Calculated properties

1. Ni substituting for W at the Σ7 (321)[-111] symmetric tilt grain boundary in bcc W, GB coverage: 1 Ni/(0.38 nm²), loading: tension along the GB normal, T: 0 K, lateral lattice: fixed, bicrystal: 60 sites, min. width: 5.5 Å, GB spacing: 13 Å: PBEsol (remark: not checked against measurements; usually a few % past an instability) ideal tensile strength (maximum normal stress) 33.0 GPa
2. Si (Fd3̄m, cubic), ordered alloy with germanium at a site fraction x = 1/8 on the silicon sublattice, charge-neutral Si₇Ge cell with P4̄3m symmetry, under [111] uniaxial tensile stress, remaining stresses zero: PBEsol (remark: not checked against measurements; earlier instabilities weren't tested) theoretical tensile strength, taken at the first true-stress peak 19.5 GPa, nominal tensile strain at the stress maximum 18.7 %, relative change in ideal tensile strength (ITS) compared with the undoped material -3.4 %
3. WSi2 (I4/mmm), C11b structure, under a constant hydrostatic tension of 2 GPa, in tension along [100], other stresses relaxed, stress and strain counted from the hydrostatic state: r²SCAN (remark: not checked against measurements; in r2SCAN an instability sets in before the peak) theoretical tensile strength, taken at the first true-stress peak 39.4 GPa, nominal tensile strain at the stress maximum 15.6 %
4. Σ3 (112)[1-10] symmetric tilt grain boundary in bcc Mo, pulled perpendicular to the grain boundary at fixed cross-section and 0 K, 20-site bicrystal cell, 2.7 Å across at minimum, grains 13 Å thick, energy cutoff of 450 eV: r²SCAN (remark: not checked against measurements; usually a few % past an instability) ideal tensile strength (maximum normal stress) 40.6 GPa